Simulation summary

According to PBE, YLuO3 (space group P3m1) (-1% biaxial strain in the (0001) plane) has an atomic volume of 13.3 A^3/atom.
According to GLLB-SC, rutile GeO2 (space group #136) ([100]–[001] shear strain: +4.5%) has a theoretical minimum direct band gap of 3.442 eV. In the lab, unstrained GeO2 (rutile, P42/mnm) shows a band gap of 4.68 eV.
At the PBE+D3 level, InAl2GaO6 (space group R3) (+3% biaxial strain in the (0001) plane) shows an energy difference ΔE with respect to the unstrained lattice of 24.30 meV/atom and an average in-plane stress (σxx + σyy)/2 (tensile > 0) of 12.48 GPa.
At the PBEsol level, Ag3AsO3 (space group #161) shows a theoretical energy band gap of 1.89 eV.